Simulation summary

compound & symmetry & method & permittivity at 633 nm (ε1) & permittivity at 633 nm (ε2) \\
\hline
SrScAs & I4/mmm & r2SCAN+rVV10 & 5.6 & 3.3 \\
MgNb2C & P63/mmc & r²SCAN & 0.47 & 18 \\
Sc4AsTeSe2 & P2/m & r²SCAN & 1.9 & 4.9 \\
MgZr6Rh5 & Immm & r²SCAN & -3.1 & 16 \\